Simulation summary

| compound | space group | case | method | result |
|---|---|---|---|---|
| La5P6Sc | C2/m | - | hybrid DFT (HSE06) | electronic DOS in a window of about ±0.4 eV centered on the Fermi energy 0.060 states/eV per atom |
| Se5TeZn6 | P-3m1 | - | hybrid DFT (HSE06) | electronic DOS in a window of about ±0.4 eV centered on the Fermi energy 0.110 states/eV per atom |
| molybdenum disulphide (MoS2) | Pa-3 | at a pressure of 2 GPa | r2SCAN+rVV10+SOC | electronic DOS in a window of about ±0.4 eV centered on the Fermi energy 0.153 states/eV per atom; largest atomic spin magnetic moment 2.069 μB; maximum absolute local orbital moment 0.028 μB; enthalpy relative to the 1T phase 172.6 meV per atom |
| FeGaMnW | P4222 | - | DFT (r2SCAN) | electronic DOS in a window of about ±0.4 eV centered on the Fermi energy 0.408 states/eV per atom |
| Ni5Si | Cmmm | no spin | DFT (PBEsol) | electronic DOS in a window of about ±0.4 eV centered on the Fermi energy 1.212 states/eV per atom; relative energy E_rel (FM-initialized state taken as zero) 0.19 meV per Ni atom |
| W5Si3 | I4/mcm | -0.8% biaxial strain in the (110) plane | hybrid DFT (HSE06) | electronic DOS in a window of about ±0.4 eV centered on the Fermi energy 0.423 states/eV per atom; strain energy E_s 3.181 meV per atom; ⟨σ_∥⟩ (tension positive) -4.589 GPa |
| CdCu2S3SeSn | Cc | - | r2SCAN-L | electronic DOS in a window of about ±0.4 eV centered on the Fermi energy 0.339 states/eV per atom |
| As3Ca7O2 | I4/mmm | - | HISS | electronic DOS in a window of about ±0.4 eV centered on the Fermi energy 0.320 states/eV per atom |
| Ge4Ru4Ti3 | Immm | keeping the Hf3Ru4Ge4 lattice | DFT (r2SCAN) | electronic DOS in a window of about ±0.4 eV centered on the Fermi energy 0.768 states/eV per atom |
| N6Ta5Zr3 | C2/m | - | DFT (r2SCAN) | electronic DOS in a window of about ±0.4 eV centered on the Fermi energy 0.420 states/eV per atom; isotropic shear modulus μ (Hill approximation) 121.7 GPa; polycrystalline Young's modulus (Hill) 318.8 GPa; Poisson's ratio (Hill) 0.309; longitudinal wave speed c_L in a polycrystal 6.060 km s⁻¹; v_t (polycrystal) 3.183 km s⁻¹ |
| AlN2Nb3 | P63/mmc | under biaxial strain of -3% in the (0001) plane, other dimensions fixed | HISS | electronic DOS in a window of about ±0.4 eV centered on the Fermi energy 0.473 states/eV per atom; strain energy E_s 35.34 meV per atom; ⟨σ_∥⟩ (tension positive) -12.98 GPa |
| AlCoIr | F-43m | up-up-down spin configuration | PBEsol+SOC | electronic DOS in a window of about ±0.4 eV centered on the Fermi energy 1.091 states/eV per atom; largest atomic spin magnetic moment 1.664 μB; maximum absolute local orbital moment 0.134 μB; E − E(parallel-spin start) 126.2 meV per Co atom |
| Ba4BiO6 | R-3c | - | DFT (PBEsol) | electronic DOS in a window of about ±0.4 eV centered on the Fermi energy 0.235 states/eV per atom |
| Ta5In11 | P4mm | - | DFT (r2SCAN) | electronic DOS in a window of about ±0.4 eV centered on the Fermi energy 0.480 states/eV per atom |
| O4TaTi | P2/c | - | DFT (PBEsol) | electronic DOS in a window of about ±0.4 eV centered on the Fermi energy 0.449 states/eV per atom; near-E_F spin polarization 56.37 %; largest atomic spin magnetic moment 0.618 μB |
| Bi2Ir2O7 | Fd-3m | - | vdW-DF-C09 | electronic DOS in a window of about ±0.4 eV centered on the Fermi energy 0.352 states/eV per atom |